Simulation summary

Q: What does r2SCAN + SOC give for layered perovskite Ca3Ti2O7?
A: The valence-band spin splitting Δ_v is 0.00 meV and the CB spin splitting is 3 meV.

Task: estimate the r2SCAN + SOC result for Ba3HfTa4O15 [Pc].
Answer: valence-band spin splitting Δ_v 0.00 meV and CB spin splitting 21 meV